Computed values

OH-terminated amorphous InGaZnO4 (6.9 OH nm⁻²), surface Zn atom (bonded to 4 O; 2.6 Å below the adsorbate-free surface's top heavy atom) beside intact adsorbed pyridine, coverage 0.86 per nm² by HSE06 ΔSCF on r²SCAN+rVV10 geometries (remark: its lab check passed, but had no case like this; one small patch, and a learned potential made the glass; the surface is metastable, as it has a lower form; its calibration, in a metal, may not carry over; a bond of the surface opens) -> Zn 2p3/2 BE (vs. E_vac of the adsorbate-free surface, one-point calibration to experiment) 1025.87 eV